{"formula": "HfO2 on Al2O3 (both amorphous)", "case": "O atom (bonded to 2 Hf at 1.93 to 1.95 Å with an angle of 149°; 5.7 Å from the defect's centre; 4.8 Å into the amorphous HfO2 from the interface) at an O vacancy (charge 0; 1.7 Å into the amorphous HfO2 from the interface) in a stack", "xc": "PBEsol ΔSCF on HSE06 geometries", "remark": "atoms' shifts narrowly missed their lab check; one small model of the interface", "core-level O 1s binding-energy shift (relative to the mean line inside the amorphous HfO2 without the defect) [eV]": -0.38, "initial-state part of the O 1s shift (relative to the mean line inside the amorphous HfO2 without the defect) [eV]": -0.39, "final-state (screening) part of the O 1s shift (relative to the mean line inside the amorphous HfO2 without the defect) [eV]": 0.01}
{"formula": "amorphous mixed oxide of indium, gallium and zinc in the atomic proportions 10:1:1", "case": "O atom (neighbours Ga at 1.87 Å (which has 4 O), In at 2.09 Å (5 O), In at 2.10 Å (4 O); 2.35 Å from the defect) at an O vacancy (charge 0; the missing O was bonded to 3 In; nearest metals In at 1.7 Å, In at 2.1 Å, In at 2.1 Å, In at 3.1 Å and In at 3.6 Å)", "xc": "HSE06 ΔSCF on r2SCAN geometries", "remark": "not checked against measurements; a learned potential made the glass", "core-level O 1s binding-energy shift (relative to its element's mean in the defect-free film) [eV]": 0.18}
{"formula": "amorphous In-Ga-Zn oxide (In:Ga:Zn = 4:2:3)", "case": "O atom (neighbours Zn at 2.00 Å (which has 5 O), In at 2.11 Å (5 O), In at 2.12 Å (5 O), Ga at 2.15 Å (4 O); 2.66 Å from the defect) at an O vacancy holding one H (charge +1; as H on metal; the missing O was bonded to 2 In and 1 Ga; nearest metals Ga at 1.7 Å, In at 2.2 Å, In at 2.3 Å, Zn at 2.7 Å and Zn at 3.5 Å)", "xc": "HSE06 ΔSCF on r2SCAN geometries", "remark": "not checked against measurements; a learned potential made the glass; without the cell's charged background, about 0.2 eV higher per unit of positive charge", "core-level O 1s binding-energy shift (relative to its element's mean in the defect-free film) [eV]": 0.20}
{"formula": "Mo(110) (clean surface)", "case": "O atom (in OH; bonded to H, and to 3 Mo of the surface) of reacted H2O (split into OH (on Mo) and H (on Mo)), 0.89 nm⁻² coverage", "xc": "RPBE ΔSCF on r2SCAN+rVV10 geometries", "remark": "not checked against measurements; other products may be lower", "core-level O 1s binding-energy shift (relative to O bonded to 2 H in gaseous H2O, after adding the adsorbate-free surface's work function) [eV]": -3.10}
{"formula": "anatase titanium dioxide", "case": "Ge at the Ti position (Ge_Ti), charge 0, atom: O with 1 Ge at 1.89 Å and 2 Ti at 1.92 to 2.03 Å, 1.9 Å from the defect", "xc": "PBEsol ΔSCF on r2SCAN geometries", "remark": "such values missed their lab check", "core-level O 1s binding-energy shift (relative to the perfect crystal) [eV]": 0.10}
{"formula": "cubic indium oxide", "case": "Se at the O position (Se_O), charge +2, atom: O with 1 Se at 1.84 Å and 2 In at 2.26 Å, 1.8 Å from the defect", "xc": "HSE06 ΔSCF on r2SCAN geometries", "remark": "such values missed their lab check", "core-level O 1s binding-energy shift (relative to the perfect crystal) [eV]": 2.26}
{"formula": "a-InGaZnO4 model prepared by cooling at 270 K/ps", "case": "O atom (of a hydroxyl; neighbours Zn at 2.09 Å (which has 4 O), In at 2.28 Å (6 O), In at 2.52 Å (6 O); H at 0.977 Å; 0.98 Å from the defect) at interstitial H (charge +1; as a hydroxyl; nearest metals Zn at 2.4 Å, Zn at 2.6 Å, In at 2.7 Å, Ga at 3.0 Å and In at 3.0 Å)", "xc": "r2SCAN ΔSCF", "remark": "a learned potential made the glass; includes a lasting rearrangement of the glass; without the cell's charged background, about 0.2 eV higher per unit of positive charge", "core-level O 1s binding-energy shift (relative to its element's mean in the defect-free film) [eV]": 0.84}
{"formula": "bare RuAl(110)", "case": "O atom (bonded to H and C, and to Al of the surface; donating an H bond to O) of intact adsorbed acetylacetone (enol), coverage 1.00 per nm²", "xc": "PBEsol ΔSCF on r2SCAN+rVV10 geometries", "remark": "not checked against measurements", "core-level O 1s binding-energy shift (relative to O bonded to H and C in gaseous Hacac, after adding the adsorbate-free surface's work function) [eV]": -1.32}
{"formula": "monoclinic-phase (001) HfO2 on top of a-SiO2", "case": "O atom (bonded to 1 H at 0.96 Å and 1 Si at 1.64 Å with an angle of 112°; bonded to the added H; 2.0 Å into the amorphous SiO2 from the interface) at interstitial H (charge +1; 2.2 Å into the amorphous SiO2 from the interface) in a stack", "xc": "r2SCAN ΔSCF on HSE06 geometries", "remark": "atoms' shifts narrowly missed their lab check; one small model of the interface; includes a wider rearrangement of the stack; includes this model's interface dipole", "core-level O 1s binding-energy shift (relative to the mean line inside the monoclinic HfO2 without the defect) [eV]": 2.18}
{"formula": "Al2O3 layer on the (0001) surface of Al0.25Ga0.75N", "case": "O atom (bonded to 3 Al at 1.74 to 1.97 Å; 1.1 Å from the defect's centre; 4.7 Å into the amorphous Al2O3 from the interface at the N face (000-1) of Al0.25Ga0.75N) at an O vacancy (charge +2; 3.9 Å into the amorphous Al2O3 from the interface at the N face (000-1) of Al0.25Ga0.75N) in a stack", "xc": "r2SCAN ΔSCF on HSE06 geometries", "remark": "atoms' shifts narrowly missed their lab check; one small model of the interface; the glass has partly ordered; includes a wider rearrangement of the stack; atoms move off their sites", "core-level O 1s binding-energy shift (relative to the same atom without the defect) [eV]": 1.26}
{"formula": "Al2O3 layer on the (0001) surface of GaN", "case": "O atom (bonded to 2 Al at 1.80 to 1.81 Å and 1 Ga at 2.05 Å; 1.5 Å from the defect's centre; 0.8 Å into the amorphous Al2O3 from the interface at the Ga face (0001) of GaN) at an O vacancy (charge +2; 0.8 Å into the amorphous Al2O3 from the interface at the Ga face (0001) of GaN) in a stack", "xc": "HSE06 ΔSCF", "remark": "atoms' shifts narrowly missed their lab check; one small model of the interface; the glass has partly ordered; includes a wider rearrangement of the stack", "core-level O 1s binding-energy shift (relative to the same atom without the defect) [eV]": 1.77}
{"formula": "amorphous In-Zn-O with In:Zn = 1:2", "case": "O atom (neighbours Zn at 1.86 Å (which has 3 O), Zn at 1.90 Å (4 O), Zn at 1.94 Å (4 O); 3.28 Å from the defect) at an O vacancy (charge 0; the missing O was bonded to 1 In and 3 Zn; nearest metals In at 1.3 Å, Zn at 1.7 Å, Zn at 2.4 Å, Zn at 2.6 Å and Zn at 3.5 Å)", "xc": "r2SCAN ΔSCF", "remark": "not checked against measurements; a learned potential made the glass", "core-level O 1s binding-energy shift (relative to its element's mean in the defect-free film) [eV]": -0.35}
{"formula": "amorphous In-Ga-Zn oxide (In:Ga:Zn = 2:1:2)", "case": "O atom (neighbours Zn at 2.03 Å (which has 4 O), In at 2.09 Å (5 O), In at 2.12 Å (5 O), In at 2.34 Å (6 O); 2.43 Å from the defect) at an O vacancy (charge +2; the missing O was bonded to 2 In and 2 Zn; nearest metals In at 2.4 Å, Zn at 2.7 Å, In at 2.8 Å, Zn at 3.2 Å and In at 3.6 Å)", "xc": "HSE06 ΔSCF on r2SCAN geometries", "remark": "not checked against measurements; a learned potential made the glass; includes a lasting rearrangement of the glass; without the cell's charged background, about 0.2 eV higher per unit of positive charge", "core-level O 1s binding-energy shift (relative to its element's mean in the defect-free film) [eV]": 0.59}
{"formula": "Si(100)-(2×1), with one H on each dimer atom", "case": "O atom (in C2HF3O2; bonded to C, and to Si of the surface) of reacted CF3COOH (inserted into a surface Si-Si bond), coverage 0.85 per nm²", "xc": "HSE06 ΔSCF on r2SCAN+rVV10 geometries", "remark": "not checked against measurements; other products may be lower", "core-level O 1s binding-energy shift (relative to O bonded to C in gaseous CF3COOH) [eV]": -2.77}
{"formula": "α-quartz silica", "sg": "P3_221", "case": "S-Sn pair (S_O–Sn_Si), charge 0, atom: O with 1 Si at 1.62 Å and 1 Sn at 1.92 Å, 1.9 Å from the defect", "xc": "r2SCAN ΔSCF", "remark": "such values missed their lab check", "core-level O 1s binding-energy shift (relative to the perfect crystal) [eV]": -0.65, "initial-state part of the O 1s shift (relative to the perfect crystal) [eV]": 0.04, "final-state (screening) part of the O 1s shift (relative to the perfect crystal) [eV]": -0.69}
{"formula": "HfO2 on In3GaZn2O8 (both amorphous)", "case": "O atom (bonded to 1 H at 0.98 Å, 1 Ga at 1.93 Å and 1 In at 2.24 Å; bonded to the added H; 6.1 Å into the amorphous In3GaZn2O8 from the interface) at Sn on In's site with added H (charge +2; 4.4 Å into the amorphous In3GaZn2O8 from the interface) in a stack", "xc": "PBEsol ΔSCF on HSE06 geometries", "remark": "atoms' shifts narrowly missed their lab check; one small model of the interface", "core-level O 1s binding-energy shift (relative to the mean line inside the amorphous In3GaZn2O8 without the defect) [eV]": 2.15, "initial-state part of the O 1s shift (relative to the mean line inside the amorphous In3GaZn2O8 without the defect) [eV]": 1.56, "final-state (screening) part of the O 1s shift (relative to the mean line inside the amorphous In3GaZn2O8 without the defect) [eV]": 0.59}
{"formula": "amorphous mixed oxide of indium, gallium and zinc in the atomic proportions 1:3:2", "case": "O atom (neighbours Ga at 1.87 Å (which has 4 O), Zn at 2.00 Å (5 O), In at 2.12 Å (5 O)), quenched, defect-free, sample ID 1", "xc": "r2SCAN ΔSCF", "remark": "not checked against measurements; a learned potential made the glass", "core-level O 1s binding-energy shift (relative to its element's mean in the defect-free film) [eV]": -0.11}
{"formula": "amorphous In-Ga-O with In:Ga = 2:1", "case": "O atom (neighbours In at 2.14 Å (which has 7 O), In at 2.15 Å (5 O), In at 2.21 Å (6 O), In at 2.41 Å (6 O); 2.91 Å from the defect) at an O vacancy holding two H (charge 0; as two H on metals; the missing O was bonded to 4 In; nearest metals In at 2.1 Å, In at 2.2 Å, In at 2.6 Å, In at 2.6 Å and In at 3.5 Å)", "xc": "LAK ΔSCF on r2SCAN geometries", "remark": "not checked against measurements; a learned potential made the glass", "core-level O 1s binding-energy shift (relative to its element's mean in the defect-free film) [eV]": -0.31}
{"formula": "NiAl(110) (clean surface)", "case": "O atom (in CO; bonded to C) of reacted Ni(CO)4 (split into C3NiO3 (on Al and Ni) and CO (on Ni)), 1.08 nm⁻² coverage", "xc": "PBEsol ΔSCF on r2SCAN+rVV10 geometries", "remark": "not checked against measurements; other products may be lower", "core-level O 1s binding-energy shift (relative to O bonded to C in gaseous Ni(CO)4, after adding the adsorbate-free surface's work function) [eV]": -3.08}
{"formula": "amorphous HfO2 on amorphous InGaZnO4", "case": "O atom (bonded to 3 In at 2.08 to 2.29 Å; 2.6 Å from the defect's centre; 4.2 Å into the amorphous InGaZnO4 from the interface) at an O vacancy (charge 0; 5.2 Å into the amorphous InGaZnO4 from the interface) in a stack", "xc": "HSE06 ΔSCF", "remark": "atoms' shifts narrowly missed their lab check; one small model of the interface", "core-level O 1s binding-energy shift (relative to the mean line inside the amorphous InGaZnO4 without the defect) [eV]": -0.73}
{"formula": "monoclinic hafnium oxide", "sg": "P2_1/c", "case": "P at the Hf position (P_Hf), charge -1, atom: O with 3 Hf at 2.06 to 2.11 Å, 2.8 Å from the defect", "xc": "HSE06 ΔSCF on r2SCAN geometries", "remark": "such values missed their lab check", "core-level O 1s binding-energy shift (relative to the same site in the perfect crystal) [eV]": -1.03, "core-level O 1s binding-energy shift (relative to the mean over O's sites in the perfect crystal) [eV]": -0.77}
{"formula": "amorphous mixed oxide of indium, gallium and zinc in the atomic proportions 1:2:1", "case": "O atom (neighbours Zn at 1.90 Å (which has 4 O), Ga at 1.98 Å (5 O), In at 2.16 Å (5 O), In at 2.26 Å (5 O); 2.76 Å from the defect) at an O vacancy holding one H (charge -1; as H on metal; the missing O was bonded to 2 In and 1 Ga; nearest metals Ga at 1.6 Å, In at 1.9 Å, In at 2.3 Å, In at 3.2 Å and Zn at 3.3 Å)", "xc": "LAK ΔSCF on r2SCAN geometries", "remark": "not checked against measurements; a learned potential made the glass; metals trap two of the electrons, and in HSE06 such forms are almost never as stable as charge +1; without the cell's charged background, about 0.2 eV higher per unit of positive charge", "core-level O 1s binding-energy shift (relative to its element's mean in the defect-free film) [eV]": -0.28}
{"formula": "amorphous In-Zn-O with In:Zn = 1:3", "case": "O atom (neighbours Zn at 1.95 Å (which has 4 O), Zn at 2.00 Å (4 O), Zn at 2.02 Å (4 O), Zn at 2.12 Å (3 O); 3.7 Å from the defect) at an O vacancy (charge 0; the missing O was bonded to 2 In and 2 Zn; nearest metals In at 1.4 Å, Zn at 2.1 Å, In at 2.7 Å, Zn at 3.2 Å and Zn at 3.3 Å)", "xc": "HSE06 ΔSCF on r2SCAN geometries", "remark": "not checked against measurements; a learned potential made the glass; includes a lasting rearrangement of the glass", "core-level O 1s binding-energy shift (relative to its element's mean in the defect-free film) [eV]": 0.12}
{"formula": "amorphous mixed oxide of indium, gallium and zinc in the atomic proportions 1:1:4", "case": "O atom (neighbours Ga at 1.87 Å (which has 4 O), Zn at 2.04 Å (4 O), In at 2.18 Å (5 O), Zn at 2.23 Å (5 O)), quenched, defect-free, sample ID 3", "xc": "r2SCAN ΔSCF", "remark": "not checked against measurements; a learned potential made the glass", "core-level O 1s binding-energy shift (relative to its element's mean in the defect-free film) [eV]": 0.09}
{"formula": "amorphous Ga-Zn-O with Ga:Zn = 1:2", "case": "O atom (neighbours Ga at 1.86 Å (which has 4 O), Ga at 1.88 Å (4 O), Zn at 2.11 Å (4 O); 2.46 Å from the defect) at interstitial H (charge -1; as H on metal; nearest metals Zn at 1.6 Å, Zn at 1.8 Å, Ga at 2.8 Å, Ga at 2.9 Å and Ga at 3.1 Å)", "xc": "r2SCAN ΔSCF", "remark": "not checked against measurements; a learned potential made the glass; usually not the lowest form at this charge; without the cell's charged background, about 0.2 eV higher per unit of positive charge", "core-level O 1s binding-energy shift (relative to its element's mean in the defect-free film) [eV]": -0.12}
{"formula": "amorphous SiO2 on amorphous InGaZnO4", "case": "O atom (bonded to 1 H at 0.97 Å, 1 Zn at 2.21 Å and 2 In at 2.25 to 2.27 Å; bonded to the added H; 1.8 Å into the amorphous InGaZnO4 from the interface) at an O vacancy with added H (charge +2; spin moment 1 μB; 1.4 Å into the amorphous InGaZnO4 from the interface) in a stack", "xc": "HSE06 ΔSCF", "remark": "atoms' shifts narrowly missed their lab check; one small model of the interface; the mean of any spin-split line; includes a wider rearrangement of the stack; atoms move off their sites; the passivant doesn't stay bonded at the defect", "core-level O 1s binding-energy shift (relative to the same atom without the defect) [eV]": 2.30}
{"formula": "rutile SnO2", "sg": "P42/mnm", "case": "vacancy of O next to a vacancy of Sn, charge -2, atom: O with 2 Sn at 1.92 to 1.94 Å, 2.2 Å from the defect", "xc": "HSE06 ΔSCF on r2SCAN geometries", "remark": "such values missed their lab check", "core-level O 1s binding-energy shift (relative to the perfect crystal) [eV]": -2.44}
{"formula": "amorphous HfO2 between TiN(001) electrodes with 5.2 more O per nm²", "case": "O atom (bonded to 3 Hf at 1.99 to 2.15 Å; 4.1 Å into the amorphous HfO2 from the electrode's outer plane) in a stack", "xc": "PBEsol ΔSCF on r2SCAN geometries", "remark": "atoms' shifts narrowly missed their lab check; one small model of the interface; the stack has a lower, rebuilt form; the shift's zero is unsure by a few tenths of an eV", "core-level O 1s binding-energy shift (relative to the mean line 3 to 5.5 Å from the metal in the amorphous HfO2) [eV]": -0.41, "initial-state part of the O 1s shift (relative to the mean line 3 to 5.5 Å from the metal in the amorphous HfO2) [eV]": -0.42, "final-state (screening) part of the O 1s shift (relative to the mean line 3 to 5.5 Å from the metal in the amorphous HfO2) [eV]": 0.01}
{"formula": "amorphous In-Zn-O with In:Zn = 1:1", "case": "O atom (neighbours Zn at 1.93 Å (which has 4 O), Zn at 1.96 Å (2 O), Zn at 1.97 Å (5 O), In at 2.12 Å (5 O); 3.06 Å from the defect) at an O vacancy (charge 0; the missing O was bonded to 1 In and 3 Zn; nearest metals Zn at 1.4 Å, Zn at 1.8 Å, Zn at 1.9 Å, In at 2.3 Å and Zn at 3.0 Å)", "xc": "HSE06 ΔSCF on r2SCAN geometries", "remark": "not checked against measurements; a learned potential made the glass", "core-level O 1s binding-energy shift (relative to its element's mean in the defect-free film) [eV]": 0.18}
{"formula": "amorphous mixed oxide of indium, gallium and zinc in the atomic proportions 3:1:1", "case": "O atom (of a hydroxyl; neighbours Zn at 1.95 Å (which has 4 O), Zn at 2.03 Å (4 O), In at 2.18 Å (5 O); H at 0.969 Å; 0.97 Å from the defect) at interstitial H (charge -1; as a hydroxyl; nearest metals Zn at 2.3 Å, Zn at 2.5 Å, In at 2.5 Å, In at 2.8 Å and Ga at 3.0 Å)", "xc": "HSE06 ΔSCF on r2SCAN geometries", "remark": "a learned potential made the glass; metals trap two of the electrons, and in HSE06 such forms are almost never as stable as charge +1; includes a lasting rearrangement of the glass; without the cell's charged background, about 0.2 eV higher per unit of positive charge", "core-level O 1s binding-energy shift (relative to its element's mean in the defect-free film) [eV]": 1.76}
{"formula": "TiN(111) covered by 2/3 ML O + 1/3 ML OH, both on the N sites that continue the bulk lattice", "case": "O atom (bonded to Ru) of intact adsorbed RuO4, 1.08 nm⁻² coverage", "xc": "r2SCAN ΔSCF on r2SCAN+rVV10 geometries", "remark": "not checked against measurements; an idealized termination; partly dissociated, with a bond stretched by over 18%; a bond of the surface opens; a charge-transfer final state, so the main line may lie higher", "core-level O 1s binding-energy shift (relative to O bonded to Ru in gaseous RuO4, after adding the adsorbate-free surface's work function) [eV]": -5.64, "final-state (screening) part of the O 1s shift (relative to O bonded to Ru in gaseous RuO4, after adding the adsorbate-free surface's work function) [eV]": -3.39}
{"formula": "alpha-alumina", "case": "Ir interstitial (Ir_i), charge -1, atom: O with 3 Al at 1.82 to 2.01 Å, 1 Ir at 1.99 Å and 2 O at 2.17 to 2.32 Å, part of the defect", "xc": "r2SCAN ΔSCF", "remark": "such values missed their lab check", "core-level O 1s binding-energy shift (relative to the perfect crystal) [eV]": -1.60, "initial-state part of the O 1s shift (relative to the perfect crystal) [eV]": -1.09, "final-state (screening) part of the O 1s shift (relative to the perfect crystal) [eV]": -0.51}